{"formula": "a 6-atom Co cluster on monolayer 1T-HfS2", "case": "lowest form found, unreacted with the surface", "xc": "r2SCAN+rVV10", "remark": "this method missed its lab check; a larger cell may hold a lower, longer shape; rests on an intact structure that is metastable against reacting with the surface", "island binding energy per atom with respect to well-separated adatoms (> 0 if bound) [eV]": -0.19, "detachment energy of one atom to an isolated adatom [eV]": -0.25, "Eb/n relative to isolated gas-phase atoms (positive = bound) [eV]": 3.36, "fragmentation energy into adsorbed clusters of 4 and 2 atoms [eV]": -0.39, "fragmentation energy into adsorbed clusters of 3 and 3 atoms [eV]": -0.21}
{"formula": "Ru5 cluster on Ta(110)", "case": "lowest-energy geometry found, no chemical reaction with the support", "xc": "RPBE", "remark": "the same calculation in r2SCAN+rVV10 missed its lab check", "island binding energy per atom with respect to well-separated adatoms (> 0 if bound) [eV]": -0.16, "detachment energy of one atom to an isolated adatom [eV]": -0.23, "formation energy per atom with respect to bulk metal [eV]": -0.27, "Eb/n relative to isolated gas-phase atoms (positive = bound) [eV]": 6.25, "fragmentation energy into adsorbed clusters of 3 and 2 atoms [eV]": -0.07}
{"formula": "Rh_2 on TiN(111):NH, with NH in all sites of the next N layer", "case": "lowest-energy geometry found, no chemical reaction with the support", "xc": "r2SCAN+rVV10", "remark": "this method missed its lab check; rests on an intact structure that is metastable against reacting with the surface; an idealized termination; the flat form isn't level", "island binding energy per atom with respect to well-separated adatoms (> 0 if bound) [eV]": 0.13, "detachment energy of one atom to an isolated adatom [eV]": 0.26, "formation energy per atom with respect to bulk metal [eV]": 3.38, "Eb/n relative to isolated gas-phase atoms (positive = bound) [eV]": 2.41}
{"formula": "Ir6 adsorbed on NH2-terminated α-cristobalite SiO2(101) with 4.9 groups per nm²", "case": "lowest-energy geometry found, no chemical reaction with the support", "xc": "r2SCAN+rVV10", "remark": "this method missed its lab check; may include a change of the surface itself; the surface is metastable, as it has a lower form", "island binding energy per atom with respect to well-separated adatoms (> 0 if bound) [eV]": 1.48, "formation energy per atom with respect to bulk metal [eV]": 3.06, "Eb/n relative to isolated gas-phase atoms (positive = bound) [eV]": 4.52, "fragmentation energy into adsorbed clusters of 3 and 3 atoms [eV]": 3.47}
{"formula": "3-atom Mo cluster on bare bixbyite In2O3(111)", "case": "lowest energy found, reactions with the surface allowed", "xc": "rev-vdW-DF2", "remark": "the same calculation in r2SCAN+rVV10 missed its lab check; it reacts with the surface, and a lower structure may well be missing", "island binding energy per atom with respect to well-separated adatoms (> 0 if bound) [eV]": -0.31, "formation energy per atom with respect to bulk metal [eV]": 0.78, "Eb/n relative to isolated gas-phase atoms (positive = bound) [eV]": 5.98}
{"formula": "2-atom silver cluster adsorbed on θ-TaN(0001) whose next N sites are all filled by NH", "case": "lowest-energy geometry found, no chemical reaction with the support", "xc": "r2SCAN+rVV10", "remark": "this method missed its lab check; the program warned about an electronic state; the slab's magnetism may be an artefact; an idealized termination", "island binding energy per atom with respect to well-separated adatoms (> 0 if bound) [eV]": 0.84, "detachment energy of one atom to an isolated adatom [eV]": 1.68, "formation energy per atom with respect to bulk metal [eV]": 1.80, "Eb/n relative to isolated gas-phase atoms (positive = bound) [eV]": 1.37}
{"formula": "adsorbed tantalum cluster of 5 atoms on clean TiC(100)", "case": "lowest-energy geometry found, no chemical reaction with the support", "xc": "RPBE", "remark": "the same calculation in r2SCAN+rVV10 missed its lab check; rests on an intact structure that is metastable against reacting with the surface", "island binding energy per atom with respect to well-separated adatoms (> 0 if bound) [eV]": 0.94, "detachment energy of one atom to an isolated adatom [eV]": 0.86, "formation energy per atom with respect to bulk metal [eV]": 1.52, "Eb/n relative to isolated gas-phase atoms (positive = bound) [eV]": 5.96}
{"formula": "a 2-atom Pt cluster on Mo(110)", "case": "lowest form found, unreacted with the surface", "xc": "GGA-PBEsol", "remark": "the same calculation in r2SCAN+rVV10 missed its lab check", "island binding energy per atom with respect to well-separated adatoms (> 0 if bound) [eV]": 0.06, "detachment energy of one atom to an isolated adatom [eV]": 0.12, "formation energy per atom with respect to bulk metal [eV]": -0.54}
{"formula": "Pt5 cluster on Ag(111)", "case": "lowest-energy geometry found, no chemical reaction with the support", "xc": "GGA-PBEsol", "remark": "the same calculation in r2SCAN+rVV10 missed its lab check; a larger cell may hold a lower, longer shape; rests on an intact structure that is metastable against reacting with the surface", "island binding energy per atom with respect to well-separated adatoms (> 0 if bound) [eV]": 0.87, "detachment energy of one atom to an isolated adatom [eV]": 1.42, "formation energy per atom with respect to bulk metal [eV]": 1.29, "fragmentation energy into adsorbed clusters of 3 and 2 atoms [eV]": 1.82}
{"formula": "a 6-atom Cu cluster on bare GaN(10-10)", "case": "lowest form found, unreacted with the surface", "xc": "HSE06+D3(BJ)//r2SCAN+rVV10", "remark": "the same calculation in r2SCAN+rVV10 missed its lab check", "island binding energy per atom with respect to well-separated adatoms (> 0 if bound) [eV]": 0.71, "Eb/n relative to isolated gas-phase atoms (positive = bound) [eV]": 2.86, "fragmentation energy into adsorbed clusters of 4 and 2 atoms [eV]": 1.08}
{"formula": "a 2-atom W cluster on Si(110), with one H on each top Si atom", "case": "lowest form found, including any reaction with the surface", "xc": "HSE06+D3(BJ)//r2SCAN+rVV10", "remark": "the same calculation in r2SCAN+rVV10 missed its lab check; it reacts with the surface, and a lower structure may well be missing", "island binding energy per atom with respect to well-separated adatoms (> 0 if bound) [eV]": 0.31, "Eb/n relative to isolated gas-phase atoms (positive = bound) [eV]": 5.08}
{"formula": "Co3 cluster on Cu(111)", "case": "lowest-energy geometry found, no chemical reaction with the support", "xc": "r2SCAN+rVV10", "remark": "this method missed its lab check", "island binding energy per atom with respect to well-separated adatoms (> 0 if bound) [eV]": 0.36, "detachment energy of one atom to an isolated adatom [eV]": 0.72, "Eb/n relative to isolated gas-phase atoms (positive = bound) [eV]": 3.50}
{"formula": "a 4-atom Sn cluster on bare tetragonal W2N(001), of the β-Mo2N type", "case": "lowest form found, unreacted with the surface", "xc": "GGA-PBEsol", "remark": "the same calculation in r2SCAN+rVV10 missed its lab check; the surface is metastable, as it has a lower form", "island binding energy per atom with respect to well-separated adatoms (> 0 if bound) [eV]": -0.28, "fragmentation energy into adsorbed clusters of 2 and 2 atoms [eV]": 0.93}
{"formula": "adsorbed copper cluster of 2 atoms on clean RuAl(110)", "case": "lowest-energy geometry found, no chemical reaction with the support", "xc": "r2SCAN+rVV10", "remark": "this method missed its lab check; the program warned about an electronic state; the slab's magnetism may be an artefact; a cluster changed between flat and heaped in this method", "island binding energy per atom with respect to well-separated adatoms (> 0 if bound) [eV]": 0.15, "detachment energy of one atom to an isolated adatom [eV]": 0.30, "formation energy per atom with respect to bulk metal [eV]": 0.51, "Eb/n relative to isolated gas-phase atoms (positive = bound) [eV]": 3.63}
{"formula": "adsorbed rhodium cluster of 3 atoms on clean RuO2(110)", "case": "lowest-energy geometry found, no chemical reaction with the support", "xc": "RPBE", "remark": "the same calculation in r2SCAN+rVV10 missed its lab check; the slab's magnetism may be an artefact; its magnetic state differs between methods", "island binding energy per atom with respect to well-separated adatoms (> 0 if bound) [eV]": 0.79, "detachment energy of one atom to an isolated adatom [eV]": 1.47, "formation energy per atom with respect to bulk metal [eV]": 1.67, "Eb/n relative to isolated gas-phase atoms (positive = bound) [eV]": 3.32}
{"formula": "a 5-atom Ag cluster on bare β-Si3N4(0001)", "case": "lowest form found, unreacted with the surface", "xc": "r2SCAN+rVV10", "remark": "this method missed its lab check; the surface is metastable, as it has a lower form; the flat form isn't level", "island binding energy per atom with respect to well-separated adatoms (> 0 if bound) [eV]": 0.21, "detachment energy of one atom to an isolated adatom [eV]": 0.36, "formation energy per atom with respect to bulk metal [eV]": 0.45, "Eb/n relative to isolated gas-phase atoms (positive = bound) [eV]": 2.72, "fragmentation energy into adsorbed clusters of 3 and 2 atoms [eV]": 0.48}